1. pseudobrookite-type Sc$_2$TiO$_5$, +2.4% biaxial strain parallel to (001), zero out-of-plane strain: r2SCAN (remark: doubtful) mean electron mass 4.16 electron masses
2. C$_6$H$_6$B$_2$F$_2$O$_4$ (P$\bar{1}$, No. 2): r2SCAN+D4 mean electron mass 1.20 electron masses
3. HfZrSeO5 (Pm), -1.5% uniaxial strain along [010], other dimensions held: HSE06+D3 (remark: doubtful) mean electron mass 0.69 electron masses
4. HfSnPtSe6 (R3): r2SCAN+D3(BJ) mean electron mass 1.21 electron masses
5. LaAgF$_4$ (P4/mmm, No. 123): TASK mean electron mass 0.66 electron masses
6. ZrTiO$_4$ (zirconium titanate) (Pmmm, No. 47), ε = +2.4% along [010], all other strain components zero: LDA (remark: doubtful) mean electron mass 0.96 electron masses
7. ScGaBr$_6$ (Fm$\bar{3}$m, No. 225), in the unit cell of YGaBr$_6$: r2SCAN mean electron mass 0.23 electron masses
8. C$_{14}$H$_8$N$_2$ (P2$_1$, No. 4): TASK (remark: doubtful: this method may have relaxed the cell to another structure than the given one) mean electron mass 2.71 electron masses
9. CsRb2CoO4 (I-4m2): PBEsol (remark: doubtful) mean electron mass 2.68 electron masses
10. Al$_3$GaO$_4$ (C2, No. 5), (001) in-plane biaxial strain of +1%: PBEsol (remark: doubtful) mean electron mass 0.88 electron masses
11. SrBiCuS$_2$Se (Cmcm, No. 63): AK13 (remark: doubtful) mean electron mass 0.39 electron masses
12. InGaO$_3$ (Cmc2$_1$, No. 36): r2SCAN+D3(BJ) mean electron mass 0.24 electron masses
13. KLaHf2O6 (Amm2): BLYP mean electron mass 0.71 electron masses
14. Pb$_2$S$_3$ (C2/c, No. 15): PBEsol (remark: doubtful) mean electron mass 0.23 electron masses
15. N$_2$O (dinitrogen oxide) (Pnma, No. 62), under 6 GPa: HSE06+D3 mean electron mass 1.60 electron masses
16. HgGaAlSe$_3$Te (P1, No. 1): PBEsol mean electron mass 0.13 electron masses
17. Lu$_3$Cu$_3$SeS$_5$ (P31m, No. 157), shear strain of +4.5% between the [1$\bar{1}$00] and [11$\bar{2}$0] directions: PBEsol (remark: doubtful) mean electron mass 0.60 electron masses
18. LiSeAsS (Cm, No. 8): r2SCAN (remark: doubtful) mean electron mass 0.11 electron masses
19. Pb$_2$Sn$_2$HgS$_5$ (Cm, No. 8), (001) in-plane biaxial strain of +1%: PBEsol mean electron mass 0.27 electron masses
20. Na$_2$Ta$_2$Se$_3$S (P3m1, No. 156), (0001) in-plane biaxial strain of -1%: MGGAC mean electron mass 0.49 electron masses
21. Lu6WO12 (R-3): PBEsol (remark: doubtful) mean electron mass 4.13 electron masses
22. Al4B2N4AsP (Cm), on the lattice of Ga4B2N4AsP: r2SCAN mean electron mass 0.33 electron masses
23. Mg2Ti2Ir2InAl (P-4m2), +0.5% biaxial strain in the (001) plane: WC (remark: doubtful) mean electron mass 1.00 electron masses
24. Ba$_3$ZnAs$_2$O (P4/mmm, No. 123): GLLB-SC mean electron mass 0.48 electron masses